HSE06 run on O vacancy in a-Ga₂O₃, 180-atom sample no. 8 (remark: a learned potential made the glass; not checked against measurements; the RPA puts such levels lower in energy) finished: (+2/0) charge transition level below the conduction band minimum, between the most stable site of each charge state = 0.70 eV
r2SCAN run on amorphous InGaZnO₄ quenched at 270 K/ps, O atom (bonded to 3 In; 3.78 Å from the defect) at an O vacancy (charge 0; the missing O was bonded to 2 In and 1 Ga; nearest metals Ga at 1.7 Å, In at 2.0 Å, In at 2.5 Å, Zn at 2.9 Å and In at 3.0 Å) (remark: not checked against measurements; a learned potential made the glass; with the core hole its sign may differ) finished: initial-state contribution to the O 1s binding energy shift from the average over O atoms in the defect-free film = -0.33 eV, initial-state contribution to the O 1s binding energy shift, referenced to the same atom with no defect present = 0.14 eV
r²SCAN+rVV10//rev-vdW-DF2 run on reaction MeCpH* → (MeCp)* + H* on Pt(111), MeCpH: 1-methylcyclopentadiene (remark: not checked against measurements) finished: ΔE_rxn (species adsorbed separately) = -0.29 eV
r2SCAN run on C solute at the Σ5(310)[001] STGB in fcc Ir, one solute atom per 0.94 nm² (remark: not checked against measurements) finished: surface segregation energy from an interstitial site in bulk Ir, solute at its most stable site on either fracture surface (negative if bound) = -2.91 eV